First-principles data

r2SCAN predicts that a neutral Ba vacancy (site 2 of 2) in Ba4La3YTe8 (R-3m) (32-atom cell) has a mean radial displacement of the defect's first coordination shell (positive outward) of -0.015 Å and a maximum host-atom displacement of 0.030 Å.

MACE-MPA-0 (machine-learned potential) predicts that ScNi3Ga2 (P6_3/mmc) has a K0 of 129 GPa.

PBEsol+DMFT gives a neutral Zn-on-Ti antisite (site 2 of 2) in MnZnTi2O6 (R3) (40-atom cell) a largest long-lived d-shell local moment in the paramagnetic state of 4.778 Bohr magnetons and an instantaneous d-shell moment (maximum over sites) of 4.802 Bohr magnetons.

r2SCAN predicts that the (010) surface of La5YSb6 (C2/m) (13.6 Å film) has an average nearest-neighbor distance of 3.166 Å, a distance between the top and bottom atomic planes of the slab of 11.47 Å and a minimum interatomic distance of 3.121 Å.

PET-OMat-S (machine-learned potential) predicts that TiPtGe2 (Pmc2_1) has a lowest optical phonon frequency at Γ (imaginary shown as negative) of 71.22 cm^-1.

HSE06+D3(BJ) gives Se2S (P1) a computed largest gap near EF of 2.092 eV and a computed highest occupied to lowest unoccupied eigenvalue gap of 2.092 eV.

HSE06+D3 predicts that a sheet of In2Ga2Se3Te (Pm) (2-layer) has a cleavage energy Ecl of 0.2 J/m^2.

PET-OMat-S (machine-learned potential) gives Hf3Fe2In (P4/mmm) an average volume per atom of 18 Å³/atom.

PBEsol gives the Mn (001) surface (Pm-3n) (slab thickness = 11.5 Å) (remark: doubtful) a surface energy γ of 3.2 J/m^2.

r2SCAN+D3(BJ) predicts that V(S)^{0} in AsS (C2/m) (36 atoms/cell) (remark: doubtful: it relaxed to a cell whose proportions differ from the given one's by over 8%) has a DOS near EF (about ±0.4 eV) of 0.120 states/eV per atom.

vdW-DF-C09 gives Cl(S) (next to 1 Cr and 2 In) in a sheet of InCrS3 (1/12 substitution) (remark: doubtful) an IP of 5.2 eV.

BEEF-vdW predicts that the CaAg2GeS4 (100) surface (I222) (slab thickness = 13.5 Å) (remark: doubtful: it includes the strain energy of another functional's geometry) has a surface energy γ of 0.1 J/m^2.